| Crystal | Space group | Case | Functional | Remark | Result | measured |
|---|---|---|---|---|---|---|
| Mo2WNb | No. 71 | (1 0 0)-oriented surface, film thickness 6.3 Å | HISS | - | work function 4.00 eV | - |
| MnInScSe3 | No. 63 | - | DFT (PBEsol) | not the ground state | lattice constant a 3.856 Å; lattice constant b 13.41 Å; lattice constant c 10.40 Å | - |
| InZr2 | No. 12 | (0 0 1)-oriented surface, film thickness 6.9 Å | hybrid DFT (HSE06) | - | density of states within about 0.2 eV of the Fermi level 0.567 states/eV per atom | - |
| Zr4GeC2As | No. 187 | (11-20)-oriented surface, film thickness 5.0 Å | PET-OMat-S (machine-learned potential) | - | surface energy 1.86 J/m2 | - |
| 6H-zinc monosulfide | No. 186 | Mn atom occupying a Zn lattice site (site 3 of 3), 1 in every 18 substituted | hybrid DFT (HSE06) | - | calculated widest gap near the Fermi level 3.155 eV; calculated gap between filled and empty levels 3.155 eV; net spin moment of the cell 5 μB; largest spin moment on one atom 4.441 μB | undoped ZnS (6H, P63mc): band gap 3.84 eV |
| AlIn2As2Sb | No. 8 | (0 1 0)-oriented surface, film thickness 10.8 Å | HSE12 | - | ionization potential 5.38 eV | - |
| magnesium dicarbide | No. 136 | Mo atom occupying a Mg lattice site, 1 in every 16 substituted | DFT (PBEsol) | - | substitution energy 2.02 eV | - |
| In4AuPdSr2 | No. 38 | (0 1 0)-oriented surface, film thickness 11.4 Å | HSEsol | doubtful: it includes the strain energy of another functional's geometry | surface energy 0.96 J/m2 | - |